Computed values

formula & system & method & remark & result \\
\hline
aqueous cleavage of the Hf-N bond of Hf(NH2)3-NHHf(NH2)3 (a cluster model of a nitrogen-rich nitride of Hf) by F⁻ & 3 additional explicit H₂O, etchant at 1 mol L⁻¹, path starting with binding of the new group at the metal center & r²SCAN-D4/SMD//B3LYP-D4 & this method missed its lab check; includes the metal's uptake of water; the metal may hold too few waters; forms with a further bridge, which can be much lower, were left out & Gibbs energy change at 25 °C from the separated reactants to the first intermediate (bond uncleaved, metal bearing a new group other than water) -329.7 kJ mol⁻¹; G_rel of the 2nd TS (H transfer, 25 °C, reference: reactants at infinite separation) -308.8 kJ mol⁻¹; G(INT2) − G(separated reactants) at 25 °C (bond intact, new non-aqua ligand on the metal) -308.9 kJ mol⁻¹; Gibbs free energy of TS3 (Hf-N bond cleavage) relative to the separated reactants at 25 °C -279.1 kJ mol⁻¹ \\
Si–Si bond-breaking reaction between OH⁻ and SiF3-Si(SiH3)2GeH3, a cluster model for SiGe, in water & extra explicit waters: 3, etchant: 1 M, mechanism: associative & PBE0-D3(BJ)/SMD//B3LYP-D4 & this method missed its lab check & Gibbs free energy at 25 °C of adduct intermediate Int1 referenced to the infinitely separated reactants -63.4 kJ mol⁻¹; Gibbs energy of the Si–O bond-forming transition state (TS2) at 25 °C measured from the reactants at infinite separation -20.8 kJ mol⁻¹; free energy of intermediate 2 (an adduct) with respect to the isolated reactants at 25 °C -28.8 kJ mol⁻¹; TS3 Gibbs energy relative to the reactant asymptote, Si-Si bond rupture, 25 °C -8.4 kJ mol⁻¹; ΔG(INT3) vs. separated reactants (bond broken, new group on the center, 25 °C) -41.8 kJ mol⁻¹; ΔG(isolated reactants → H-transfer TS4) at 25 °C -34.2 kJ mol⁻¹ \\
H3PO4 attack on a Si(OSiH3)F2-OSiH3 cluster representing SiO2 with Si–O bond rupture in aqueous medium & extra explicit waters: 3, etchant: 1 M, mechanism: associative & ωB97M-V/SMD//B3LYP-D4 & this method missed its lab check & Gibbs free energy at 25 °C of adduct intermediate Int1 referenced to the infinitely separated reactants 28.3 kJ mol⁻¹; G_rel of the 2nd TS (H transfer, 25 °C, reference: reactants at infinite separation) 50.8 kJ mol⁻¹; ΔG(INT3, adduct) vs. separated reactants at 25 °C 55.1 kJ mol⁻¹ \\
OH⁻-induced splitting of the Si–N bond of the water-solvated silicon nitride cluster SiF3-N(SiH3)2 & extra explicit waters: 4, etchant: 1 M, mechanism: associative & ωB97M-V/SMD//B3LYP-D4 & this method missed its lab check; a structure keeps a stray imaginary mode & Gibbs free energy at 25 °C of adduct intermediate Int1 referenced to the infinitely separated reactants -0.5 kJ mol⁻¹ \\
aqueous cleavage of the Si-O bond of Si(OH)3-OAl(OH)3⁻ (a cluster model of a silicate of Al) by F⁻ & extra explicit waters: 3, etchant: 1 M, mechanism: associative & ωB97M-V/C-PCM//B3LYP-D4 & this method missed its lab check; continuum solvation is poor at so high a charge; includes the metal's uptake of water; the metal may hold too few waters; forms with a further bridge, which can be much lower, were left out & Gibbs free energy at 25 °C of adduct intermediate Int1 referenced to the infinitely separated reactants 55.9 kJ mol⁻¹; G_rel of the 2nd TS (H transfer, 25 °C, reference: reactants at infinite separation) 86.3 kJ mol⁻¹; free energy of intermediate 2 (an adduct) with respect to the isolated reactants at 25 °C 64.8 kJ mol⁻¹; Gibbs free energy of TS3 (Si-O bond cleavage) relative to the separated reactants at 25 °C 89.3 kJ mol⁻¹ \\
aqueous Ge-O scission with HF2⁻ as the etching species (Ge(OH)3-OGe(OH)3 cluster for GeO2) & extra explicit waters: 3, etchant: 1 M, mechanism: associative & LC-ωPBE-D3(BJ)/SMD//B3LYP-D4 & this method missed its lab check & Gibbs free energy at 25 °C of adduct intermediate Int1 referenced to the infinitely separated reactants 5.7 kJ mol⁻¹ \\
aqueous Si-Ge scission with OH⁻ as the etching species (SiF3-Ge(SiH3)3 cluster for SiGe) & extra explicit waters: 3, etchant: 1 M, mechanism: associative & ωB97M-V/C-PCM//B3LYP-D4 & this method missed its lab check & Gibbs free energy at 25 °C of adduct intermediate Int1 referenced to the infinitely separated reactants -79.8 kJ mol⁻¹; free energy of the second transition state (Si–Ge bond breaking) relative to the isolated reactants at 25 °C -57.5 kJ mol⁻¹; second-intermediate free energy referenced to the free reactants (bond broken, entering group bonded to the centre, 25 °C) -71.7 kJ mol⁻¹; free energy of the Si–O bond-forming transition state TS3 relative to the isolated reactants at 25 °C -62.8 kJ mol⁻¹; ΔG(INT3) vs. separated reactants (bond broken, new group on the center, 25 °C) -71.0 kJ mol⁻¹; Gibbs energy of I4 with respect to the separated reactants at 25 °C, broken-bond species with a new group on the centre -60.3 kJ mol⁻¹ \\
the aqueous cleavage of the In-As bond of InCl2(H2O)-AsH2 (a cluster model of InAs) by H3PO4 & 3 further explicit waters, etchant at 1 mol/L, a path on which the metal first binds the new group & LC-ωPBE-D3(BJ)/SMD//B3LYP-D4 & this method missed its lab check; includes the metal's uptake of water; the metal may hold too few waters & Gibbs energy change at 25 °C from the separated reactants to the first intermediate (bond uncleaved, metal bearing a new group other than water) -14.6 kJ mol⁻¹; free energy of the second transition state (2 hydrogen transfers) with respect to the isolated reactants at 25 °C 45.0 kJ mol⁻¹ \\
aq. H2O2 oxidation of GeH(OH)2-SiH3 (Ge-Si bond, SiGe cluster model) & multistep oxidation in 1 M etchant with 3 extra explicit solvent waters & LC-ωPBE-D3(BJ)/SMD//B3LYP-D4 & this method missed its lab check & G(INT1) − G(separated reactants) at 25 °C with the bond intact 99.4 kJ mol⁻¹ \\
H3PO4-promoted aqueous hydrolysis of the B–O bond in the borosilicate glass model cluster BF2–OSi(OH)3 & extra explicit waters: 3, etchant: 1 M, mechanism: associative & LC-ωPBE-D3(BJ)/SMD//B3LYP-D4 & this method missed its lab check & Gibbs free energy at 25 °C of adduct intermediate Int1 referenced to the infinitely separated reactants -32.4 kJ mol⁻¹ \\
Si–H bond oxidation by peracetic acid (PAA) in water for the Si(SiH3)(SnH3)(OH)-H cluster model of SiGeSn & multistep oxidation in 1 M etchant with 3 extra explicit solvent waters & ωB97M-V/C-PCM//B3LYP-D4 & this method missed its lab check & Gibbs free energy at 25 °C of adduct intermediate Int1 referenced to the infinitely separated reactants 68.1 kJ mol⁻¹; free energy of the second transition state (2 hydrogen transfers) with respect to the isolated reactants at 25 °C 82.1 kJ mol⁻¹; free energy of intermediate 2 (an adduct) with respect to the isolated reactants at 25 °C 40.4 kJ mol⁻¹; Gibbs energy of the third transition state relative to the separated reactants (H-O forms, Si-H breaks, O-O breaks and 3 H transfers, 25 °C) 109.2 kJ/mol \\
the aqueous cleavage of the Si-H bond of SiH(SiH3)F-H (a cluster model of silicon) by OH⁻ & 3 further explicit waters, etchant at 1 mol/L, associative path & ωB97M-V/SMD//B3LYP-D4 & this method missed its lab check & Gibbs free energy at 25 °C of adduct intermediate Int1 referenced to the infinitely separated reactants -22.4 kJ mol⁻¹; second-intermediate free energy referenced to the free reactants (bond broken, entering group bonded to the centre, 25 °C) 17.2 kJ mol⁻¹; ΔG(separated reactants → product complex) at 25 °C -94.8 kJ mol⁻¹ \\
aqueous cleavage of the Si-H bond of SiH(CH3)2-H (a cluster model of hydrogen-rich SiC or SiCO) by F⁻ & extra explicit waters: 3, etchant: 1 M, mechanism: associative & r²SCAN-D4/SMD//B3LYP-D4 & this method missed its lab check; a structure keeps a stray imaginary mode & Gibbs free energy at 25 °C of adduct intermediate Int1 referenced to the infinitely separated reactants 83.9 kJ mol⁻¹ \\
F⁻-induced Si–O bond scission in the SiO2 model cluster SiF3-OSiH3 in water & extra explicit waters: 4, etchant: 1 M, mechanism: associative & r²SCAN-D4/SMD//B3LYP-D4 & this method missed its lab check & Gibbs free energy at 25 °C of adduct intermediate Int1 referenced to the infinitely separated reactants -34.1 kJ mol⁻¹; Gibbs energy of the Si–O bond-forming transition state (TS2) at 25 °C measured from the reactants at infinite separation -15.5 kJ mol⁻¹; free energy of intermediate 2 (an adduct) with respect to the isolated reactants at 25 °C -34.1 kJ mol⁻¹; ΔG(INT3, adduct) vs. separated reactants at 25 °C -8.7 kJ mol⁻¹; free energy ΔG of the fourth reaction intermediate referenced to infinitely separated reactants (adduct, 25 °C) -16.7 kJ mol⁻¹; relative free energy ΔG of the Si–O bond-breaking transition state TS5 at 25 °C (separated reactants taken as zero) -10.3 kJ mol⁻¹ \\